Computed values

* isolated neutral S–Ga atom pair, different orbitals for different spins, lowest state found: scalar-relativistic r²SCAN ⟨S²⟩ at 0.5 Å 0.76, ⟨S²⟩ at 0.6 Å 0.75, ⟨S²⟩ at 0.7 Å 0.75, ⟨S²⟩ at 0.8 Å 0.75, ⟨S²⟩ at 0.9 Å 0.75, ⟨S²⟩ at 1 Å 0.75
* an isolated pair of neutral Cl and Ar atoms, lowest electronic state found, spin-unrestricted: scalar-relativistic r²SCAN ⟨S²⟩ at 2.8 Å 0.76, ⟨S²⟩ at 3 Å 0.76
* isolated neutral Mg–Ta atom pair, different orbitals for different spins, lowest state found: scalar-relativistic r²SCAN ⟨S²⟩ at 2 Å 8.77, ⟨S²⟩ at 2.2 Å 8.76, ⟨S²⟩ at 2.4 Å 8.77, ⟨S²⟩ at 2.6 Å 8.77
* an isolated pair of neutral Ca and Co atoms, lowest electronic state found, spin-unrestricted: scalar-relativistic r²SCAN ⟨S²⟩ at 0.5 Å 0.78, ⟨S²⟩ at 0.6 Å 0.75, ⟨S²⟩ at 0.7 Å 0.75, ⟨S²⟩ at 0.8 Å 0.75, ⟨S²⟩ at 0.9 Å 0.75, ⟨S²⟩ at 1 Å 0.75
* an isolated pair of neutral Ar and Lu atoms, lowest electronic state found, spin-unrestricted: scalar-relativistic r²SCAN ⟨S²⟩ at 0.7 Å 0.75, ⟨S²⟩ at 0.8 Å 0.75, ⟨S²⟩ at 0.9 Å 0.75, ⟨S²⟩ at 1 Å 0.80, ⟨S²⟩ at 1.1 Å 3.77, ⟨S²⟩ at 1.2 Å 0.75
* isolated neutral C–Zn atom pair, different orbitals for different spins, lowest state found: scalar-relativistic r²SCAN ⟨S²⟩ at 0.4 Å 0.00, ⟨S²⟩ at 0.45 Å 2.01, ⟨S²⟩ at 0.5 Å 2.01, ⟨S²⟩ at 0.6 Å 2.01, ⟨S²⟩ at 0.7 Å 2.01, ⟨S²⟩ at 0.8 Å 2.01
* isolated neutral B–Ge atom pair, different orbitals for different spins, lowest state found: scalar-relativistic r²SCAN ⟨S²⟩ at 0.35 Å 0.75, ⟨S²⟩ at 0.4 Å 0.75, ⟨S²⟩ at 0.45 Å 0.75, ⟨S²⟩ at 0.5 Å 0.76, ⟨S²⟩ at 0.6 Å 0.76, ⟨S²⟩ at 0.7 Å 0.76
* isolated neutral Tc–Pb atom pair, different orbitals for different spins, lowest state found: scalar-relativistic r²SCAN ⟨S²⟩ at 1.5 Å 0.76, ⟨S²⟩ at 1.6 Å 3.80, ⟨S²⟩ at 1.8 Å 3.83, ⟨S²⟩ at 2 Å 3.96, ⟨S²⟩ at 2.2 Å 4.19, ⟨S²⟩ at 2.4 Å 4.53
* isolated neutral S–Ca atom pair, different orbitals for different spins, lowest state found: scalar-relativistic r²SCAN ⟨S²⟩ at 0.15 Å 2.03, ⟨S²⟩ at 0.2 Å 2.05, ⟨S²⟩ at 0.25 Å 2.02, ⟨S²⟩ at 0.3 Å 2.00, ⟨S²⟩ at 0.35 Å 2.00, ⟨S²⟩ at 0.4 Å 2.00
* an isolated pair of neutral S and Mn atoms, lowest electronic state found, spin-unrestricted: scalar-relativistic r²SCAN ⟨S²⟩ at 0.5 Å 0.75, ⟨S²⟩ at 0.6 Å 0.76, ⟨S²⟩ at 0.7 Å 3.76, ⟨S²⟩ at 0.8 Å 3.76, ⟨S²⟩ at 0.9 Å 0.76, ⟨S²⟩ at 1 Å 3.76
* isolated neutral C–Co atom pair, different orbitals for different spins, lowest state found: scalar-relativistic r²SCAN ⟨S²⟩ at 0.8 Å 0.75, ⟨S²⟩ at 0.9 Å 0.75, ⟨S²⟩ at 1 Å 0.75, ⟨S²⟩ at 1.1 Å 0.75, ⟨S²⟩ at 1.2 Å 0.75, ⟨S²⟩ at 1.3 Å 0.75
* isolated neutral P–Zr atom pair, different orbitals for different spins, lowest state found: scalar-relativistic r²SCAN ⟨S²⟩ at 1.8 Å 0.75, ⟨S²⟩ at 2 Å 0.76
* isolated neutral Te–W atom pair, different orbitals for different spins, lowest state found: scalar-relativistic r²SCAN ⟨S²⟩ at 0.4 Å 2.01, ⟨S²⟩ at 0.45 Å 1.06, ⟨S²⟩ at 0.5 Å 2.00, ⟨S²⟩ at 0.6 Å 0.00, ⟨S²⟩ at 0.7 Å 0.00, ⟨S²⟩ at 0.8 Å 0.00
* isolated neutral Sc–Cr atom pair, different orbitals for different spins, lowest state found: scalar-relativistic r²SCAN ⟨S²⟩ at 0.2 Å 0.76, ⟨S²⟩ at 0.25 Å 0.76, ⟨S²⟩ at 0.3 Å 0.77, ⟨S²⟩ at 0.35 Å 0.77, ⟨S²⟩ at 0.4 Å 0.77, ⟨S²⟩ at 0.45 Å 0.77
* isolated neutral As–Mo atom pair, different orbitals for different spins, lowest state found: scalar-relativistic r²SCAN ⟨S²⟩ at 2.2 Å 4.36
* isolated neutral H–C atom pair, different orbitals for different spins, lowest state found: scalar-relativistic r²SCAN ⟨S²⟩ at 0.25 Å 3.75, ⟨S²⟩ at 0.3 Å 3.75, ⟨S²⟩ at 0.35 Å 3.75, ⟨S²⟩ at 0.4 Å 3.75, ⟨S²⟩ at 0.45 Å 3.75, ⟨S²⟩ at 0.5 Å 3.75
* isolated Sb⁰–Sb⁰ atom pair, different orbitals for different spins, lowest state found: scalar-relativistic r²SCAN ⟨S²⟩ at 0.35 Å 0.00, ⟨S²⟩ at 0.4 Å 0.00, ⟨S²⟩ at 0.45 Å 0.00, ⟨S²⟩ at 0.5 Å 0.00, ⟨S²⟩ at 0.6 Å 6.01, ⟨S²⟩ at 0.7 Å 6.01
* an isolated pair of neutral N and Ge atoms, lowest electronic state found, spin-unrestricted: scalar-relativistic r²SCAN ⟨S²⟩ at 0.125 Å 0.75, ⟨S²⟩ at 0.15 Å 0.75, ⟨S²⟩ at 0.2 Å 0.75, ⟨S²⟩ at 0.25 Å 0.75, ⟨S²⟩ at 0.3 Å 0.75, ⟨S²⟩ at 0.35 Å 0.75
* isolated neutral Sc–Sr atom pair, different orbitals for different spins, lowest state found: scalar-relativistic r²SCAN ⟨S²⟩ at 1.2 Å 3.76, ⟨S²⟩ at 1.3 Å 3.76, ⟨S²⟩ at 1.4 Å 3.76, ⟨S²⟩ at 1.5 Å 3.76, ⟨S²⟩ at 1.6 Å 3.76, ⟨S²⟩ at 1.8 Å 3.77
* isolated neutral Hf–Pt atom pair, different orbitals for different spins, lowest state found: scalar-relativistic r²SCAN ⟨S²⟩ at 1 Å 2.03, ⟨S²⟩ at 1.1 Å 2.02, ⟨S²⟩ at 1.2 Å 2.01, ⟨S²⟩ at 1.3 Å 2.01, ⟨S²⟩ at 1.4 Å 2.01, ⟨S²⟩ at 1.5 Å 0.56
* isolated neutral Ca–Br atom pair, different orbitals for different spins, lowest state found: scalar-relativistic r²SCAN ⟨S²⟩ at 2 Å 0.75, ⟨S²⟩ at 2.2 Å 0.75
* isolated neutral Si–Ca atom pair, different orbitals for different spins, lowest state found: scalar-relativistic r²SCAN ⟨S²⟩ at 1.6 Å 0.00, ⟨S²⟩ at 1.8 Å 0.00, ⟨S²⟩ at 2 Å 2.01, ⟨S²⟩ at 2.2 Å 2.48, ⟨S²⟩ at 2.4 Å 2.50
* isolated neutral Mg–Mn atom pair, different orbitals for different spins, lowest state found: scalar-relativistic r²SCAN ⟨S²⟩ at 2.8 Å 8.78, ⟨S²⟩ at 3 Å 8.80
* an isolated pair of neutral Al and Re atoms, lowest electronic state found, spin-unrestricted: scalar-relativistic r²SCAN ⟨S²⟩ at 0.6 Å 0.00, ⟨S²⟩ at 0.7 Å 0.37, ⟨S²⟩ at 0.8 Å 0.22, ⟨S²⟩ at 0.9 Å 0.00, ⟨S²⟩ at 1 Å 0.00, ⟨S²⟩ at 1.1 Å 0.00
* isolated neutral Cr–Ni atom pair, different orbitals for different spins, lowest state found: scalar-relativistic r²SCAN ⟨S²⟩ at 0.6 Å 6.03, ⟨S²⟩ at 0.7 Å 6.03, ⟨S²⟩ at 0.8 Å 6.04, ⟨S²⟩ at 0.9 Å 6.03, ⟨S²⟩ at 1 Å 2.14, ⟨S²⟩ at 1.1 Å 2.07
* isolated neutral O–Tl atom pair, different orbitals for different spins, lowest state found: scalar-relativistic r²SCAN ⟨S²⟩ at 0.2 Å 0.76, ⟨S²⟩ at 0.25 Å 0.76, ⟨S²⟩ at 0.3 Å 0.75, ⟨S²⟩ at 0.35 Å 0.75, ⟨S²⟩ at 0.4 Å 0.75, ⟨S²⟩ at 0.45 Å 0.76
* isolated neutral N–Pt atom pair, different orbitals for different spins, lowest state found: scalar-relativistic r²SCAN ⟨S²⟩ at 0.2 Å 0.76, ⟨S²⟩ at 0.25 Å 0.76, ⟨S²⟩ at 0.3 Å 0.76, ⟨S²⟩ at 0.35 Å 0.76, ⟨S²⟩ at 0.4 Å 3.76, ⟨S²⟩ at 0.45 Å 3.76
* an isolated pair of neutral Cd and Xe atoms, lowest electronic state found, spin-unrestricted: scalar-relativistic r²SCAN ⟨S²⟩ at 0.35 Å 0.00, ⟨S²⟩ at 0.4 Å 0.00, ⟨S²⟩ at 0.45 Å 0.00, ⟨S²⟩ at 0.5 Å 0.00, ⟨S²⟩ at 0.6 Å 3.01, ⟨S²⟩ at 0.7 Å 6.01
* isolated neutral Si–Cl atom pair, different orbitals for different spins, lowest state found: scalar-relativistic r²SCAN ⟨S²⟩ at 0.4 Å 3.76, ⟨S²⟩ at 0.45 Å 3.76, ⟨S²⟩ at 0.5 Å 3.76, ⟨S²⟩ at 0.6 Å 0.75, ⟨S²⟩ at 0.7 Å 0.75, ⟨S²⟩ at 0.8 Å 0.75
* isolated neutral V–Xe atom pair, different orbitals for different spins, lowest state found: scalar-relativistic r²SCAN ⟨S²⟩ at 0.3 Å 0.75, ⟨S²⟩ at 0.35 Å 0.76, ⟨S²⟩ at 0.4 Å 3.75, ⟨S²⟩ at 0.45 Å 3.76, ⟨S²⟩ at 0.5 Å 3.76, ⟨S²⟩ at 0.6 Å 3.76
* isolated neutral Li–Sr atom pair, different orbitals for different spins, lowest state found: scalar-relativistic r²SCAN ⟨S²⟩ at 0.8 Å 3.76, ⟨S²⟩ at 0.9 Å 3.75, ⟨S²⟩ at 1 Å 3.75, ⟨S²⟩ at 1.1 Å 3.75, ⟨S²⟩ at 1.2 Å 3.75, ⟨S²⟩ at 1.3 Å 3.75
* isolated neutral O–Cs atom pair, different orbitals for different spins, lowest state found: scalar-relativistic r²SCAN ⟨S²⟩ at 0.5 Å 0.76, ⟨S²⟩ at 0.6 Å 0.75, ⟨S²⟩ at 0.7 Å 0.75, ⟨S²⟩ at 0.8 Å 0.75, ⟨S²⟩ at 0.9 Å 0.75, ⟨S²⟩ at 1 Å 0.75